{"compound": "Sc2Cu2P3", "space_group": "R-3m", "method": "r2SCAN meta-GGA", "magnetization M [μB per atom]": 0.0}
{"compound": "LiMgFeO3", "space_group": "Imm2", "method": "r2SCAN+U", "magnetization M [μB per atom]": 0.0}